Calculated properties

Calculations on neutral N_i in MnPt7Ge2Bi2 (space group I4/mmm) (24-atom cell, from the pure elements) with MACE-MPA-0 (machine-learned potential) yield an E_f of 2.01 eV. With DFT-PBEsol, we obtain for neutral Va_Sc in AlGaScN3 (space group Cmc21) (24-atom cell, from the pure elements) an E_f of 9.24 eV. Calculations on a neutral Zn vacancy (site 1 of 2) in CdSnZn2O4 (space group Pm) (32-atom cell, from the pure elements) with HSE06+D3(BJ) (remark: doubtful: it includes the strain energy of another functional's geometry) yield an E_f of 4.10 eV. Calculations on a neutral Te vacancy (6-fold site) in a sheet of Bi2Sb2S3Te3 (20-atom cell, from the pure elements) with DFT-HSE06 (remark: doubtful: it includes the strain energy of another functional's geometry) yield an E_f of 1.45 eV.